| compound | system | functional | remark | apparent activation barrier, referenced to the gas-phase reactant [eV] |
|---|---|---|---|---|
| reaction MoO2(acac)2* → MoO(acac)2* + O* on Mo(110) precovered with 1.1 acac per nm² | 1.75 nm² cell, acac: acetylacetonate | rev-vdW-DF2 | this method missed its lab check on clean surfaces' barriers; the saddle has no imaginary mode on a rigid slab; the search may have missed a lower arrangement of the layer | -5.82 |